{"compound": "GaAlCl4 (gallium(I) tetrachloroaluminate)", "space_group": "P2_1/c, #14", "method": "LDA", "remark": "doubtful: it includes the strain energy of another functional's geometry", "E_form [eV/atom]": -1.46}
{"compound": "SnBiSe3", "space_group": "P21/m", "method": "PET-OMat-S (machine-learned potential)", "Hill-averaged shear modulus GH [GPa]": 10.76, "Hill Young's modulus EH [GPa]": 28.24, "VRH Poisson's ratio": 0.312, "speed of sound (longitudinal, polycrystalline) [km/s]": 2.515, "transverse acoustic velocity vT in polycrystalline form [km/s]": 1.315, "elastic Debye temperature θD [K]": 140.8}
{"compound": "(010) BaIr2In5 surface", "space_group": "Immm, #71", "system": "11.8 Å film", "method": "LDA", "workfunction [eV]": 3.71}
{"compound": "AgTaF6 (silver hexafluorotantalate)", "space_group": "P4_2/mcm, #132", "method": "MS-PBEl", "computed widest band gap in the vicinity of the Fermi level [eV]": 3.600, "computed electronic gap between occupied and empty levels [eV]": 3.600}
{"compound": "TiMo", "space_group": "Pmmn", "system": "neutral Ti vacancy (next to 8 Mo and 6 Ti), 32-atom cell, Ti-rich", "method": "HSE", "remark": "doubtful: it includes the strain energy of another functional's geometry", "formation energy [eV]": 4.41}
{"compound": "(100) MgTl2SiTe4 surface", "space_group": "I-42m, #121", "system": "8.3 Å film", "method": "HISS", "computed minimum vertical band gap [eV]": 1.715}
{"compound": "Ga2B3N5", "space_group": "Cm, #8", "system": "neutral Ga-site vacancy (site 2 of 2), 30-atom cell, from the pure elements", "method": "GGA-PBEsol", "remark": "doubtful", "formation energy [eV]": 4.90}
{"compound": "(110) TiNb surface", "space_group": "P4/mmm, #123", "system": "12.1 Å film", "method": "vdW-DF-cx", "remark": "doubtful: it includes the strain energy of another functional's geometry", "surface energy γ [J m-2]": 2.30}